First-principles data

With HISS, we obtain for interstitial hydrogen in amorphous gallium zinc oxide (Ga:Zn = 1:5) (model 7 (150 atoms/cell), Fermi level at E_C, reservoir ½H2) (remark: a learned potential made the glass; the activation energy is too high, to judge by measurements) an E_form,min + E_mig (long-range), charge +1 of 0.81 eV.
Calculations on the Al knock-on in Al2O3 (corundum structure, PKA coordinated by 6 O, 190-atom supercell at 0 K, recoil direction [0.57 0.43 -1 -0.31], 3° from the direction to a bonded neighbor, impact parameter 0.1 Å with the O atom 1.9 Å ahead) with r2SCAN molecular dynamics (remark: not checked against measurements) yield a stored defect energy after relaxation (39.1 eV PKA) of 11.45 eV and a stored defect energy after relaxation (42.8 eV PKA) of 11.45 eV.